Computed values

Calculations on La2CoGeO6 (P21/c) (at 600 K) with r2SCAN+U yield a lattice thermal conductivity of 2.4 W/(m K), an isotopically pure lattice thermal conductivity of 2.4 W/(m K), a lattice thermal conductivity in 100 nm grains of 2.0 W/(m K), a lattice thermal diffusivity of 0.74 mm²/s, an isochoric heat capacity of 3.25 MJ/(m³ K) and a heat capacity weighted anharmonic linewidth percent of frequency of 6.3.